Calculated properties

Br5ClPdTl2 [I4mm, No. 107] by HSE06 (remark: doubtful: the cell and its end members may not have kept one structure) → energy of mixing from PdTl2Cl6 and PdTl2Br6 in the Fm-3m structure 1.285 meV/atom
BrCl5PdTl2 [I4mm, No. 107] by PBEsol (remark: doubtful: the cell and its end members may not have kept one structure) → energy of mixing from PdTl2Cl6 and PdTl2Br6 in the Fm-3m structure 1.447 meV/atom
Br4Cl2PdTl2 [I4/mmm, No. 139] by LDA (remark: doubtful: the cell and its end members may not have kept one structure) → energy of mixing from PdTl2Cl6 and PdTl2Br6 in the Fm-3m structure 1.186 meV/atom